Simulation summary

Q: What does r2SCAN+rVV10 give for a (100)-oriented double perovskite Sr2CoWO6 surface in I4/m, no. 87 (8.3-Å-thick slab) (remark: not the ground state)?
A: The density of electronic states g(E) within roughly 0.2 eV on either side of the Fermi level is 0.184 states/eV per atom, the spin polarisation near the Fermi level is -100 % and the largest atomic spin magnetic moment is 2.468 Bohr magnetons.

Task: estimate the SevenNet-0 (machine-learned potential) result for the (110) surface of Sc4Ni2GaGe4 in C2/m (7.6 Å film).
Answer: surface energy 1.33 J/m²

Q: What does SevenNet-0 (machine-learned potential) give for CoCrAs2 in Pmn21, no. 31?
A: The mean atomic volume is 14.5 A^3/atom.

Q: What does mTASK give for Ta2W2S3Se5 in Cm?
A: The theoretical band gap Eg is 0.00 eV.

Task: estimate the r2SCAN+rVV10 result for a neutral Se vacancy (site 2 of 4) in MgPb7Se8 in P-1 (32-atom cell, from the pure elements) (remark: doubtful: it includes the strain energy of another functional's geometry).
Answer: energy of formation 2.67 eV

Task: estimate the AM05 result for a (101)-oriented C11b Ti2Pd surface (11.8-Å-thick slab).
Answer: density of electronic states g(E) within roughly 0.2 eV on either side of the Fermi level 1.020 states/eV per atom

Q: What does DD-r2SCANH give for ZrF4 in I41/amd, no. 141?
A: The theoretical largest energy gap near the Fermi level is 10.92 eV and the theoretical energy gap between occupied and unoccupied states is 10.92 eV.

Task: estimate the HSE06+D3(BJ) result for an atomically thin sheet of VPt4S3Se7 in Cm, no. 8 (number of layers: 1) (remark: doubtful: this k-mesh is coarse for a metal).
Answer: ionisation energy 5.71 eV

Q: What does optB88-vdW give for substitutional Sb on the Se site (site 4 of 5) in HfSn4Se10 in C2/m, no. 12 (sublattice concentration 1/20)?
A: The theoretical energy gap between occupied and unoccupied states is 0.000 eV.

Task: estimate the Stillinger-Weber (force field) result for HgZnTe2 in P3m1, no. 156.
Answer: VRH shear modulus G 17.11 GPa, VRH-averaged elastic modulus E 45.87 GPa, single-crystal elastic constant C11 77.75 GPa, single-crystal elastic constant C12 38.60 GPa, single-crystal elastic constant C13 32.91 GPa and single-crystal elastic constant C33 69.36 GPa

Q: What does rSCAN give for Ga6NP3As2 in Pm, no. 6?
A: The theoretical band gap Eg is 0.00 eV.

Task: estimate the DFT (r2SCAN) result for a (001)-oriented Pt4Cu5 surface in I4/mmm, no. 139 (7.6-Å-thick slab).
Answer: work function φ 5.21 eV

Task: estimate the DFT-PBEsol result for a neutral missing Ge atom (site 3 of 3) in Rh5Ge7 in I4mm, no. 107 (simulation box of 36 atoms).
Answer: density of electronic states g(E) within roughly 0.4 eV on either side of the Fermi level 0.445 states/eV per atom

Task: estimate the DFT-PBEsol result for the (110) surface of Pd3Cu2 in P4/mmm (7.7 Å film) (remark: doubtful).
Answer: density of electronic states g(E) within roughly 0.2 eV on either side of the Fermi level 1.136 states/eV per atom

Task: estimate the r2SCAN+rVV10 result for Cr3CoTe8 in C2/m, no. 12.
Answer: formation energy per atom -0.29 eV per atom

Task: estimate the rVV10 result for an atomically thin sheet of W3Mo2S5Se5 in Cm, no. 8 (number of layers: 1).
Answer: directionally averaged hole effective mass (harmonic mean) 0.523 m_0

Q: What does rev-vdW-DF2 give for a (11-20)-oriented BaSbAs surface in P3m1, no. 156 (7.2-Å-thick slab)?
A: The density of electronic states g(E) within roughly 0.2 eV on either side of the Fermi level is 0.475 states/eV per atom.

Q: What does hybrid DFT (HSE06) give for a (110)-oriented Ag2HgGeS2Se2 surface in Fmm2, no. 42 (8.6-Å-thick slab)?
A: The E_vac − E_CBM is 4.89 eV.

Q: What does DFT (r2SCAN) give for a (001) surface slab of SrPd4Bi2 (slab thickness of about 11 Å, indexed in the ordered cell, Bi atoms nearest the surface replaced with As)?
A: The work function φ is 3.77 eV.

Task: estimate the DFT (r2SCAN) result for substitutional Mn on the Mo site in MoRh4 in C2/m, no. 12 (sublattice concentration 1/6).
Answer: substitutional energy -0.23 eV

Task: estimate the hybrid DFT (HSE06) result for In substituting for Mg (8-fold site) in Mg4Ag3Ga in P4/mmm (1 in 16) (remark: doubtful).
Answer: substitutional energy 0.36 eV

Task: estimate the r2SCAN+rVV10 result for substitutional Co on the Ga site in Zn3GaO4 in I-42m, no. 121 (sublattice concentration 1/4).
Answer: density of electronic states g(E) within roughly 0.4 eV on either side of the Fermi level 0.116 states/eV per atom, spin polarisation near the Fermi level -27.91 %, total magnetization of the cell 2.904 Bohr magnetons and largest atomic spin magnetic moment 2.473 Bohr magnetons

Task: estimate the hybrid DFT (HSE06) result for a (0001) surface slab of Mn3Fe (thickness ≈ 12 Å, indexed as {0001} in the underlying hexagonal cell, Co substituted for the outermost Fe).
Answer: theoretical band gap Eg 0.00 eV

Task: estimate the HSEsol result for a (110)-oriented ScCuSSe surface in C2/m, no. 12 (10.7-Å-thick slab) (remark: doubtful: it includes the strain energy of another functional's geometry).
Answer: surface energy 0.70 J/m²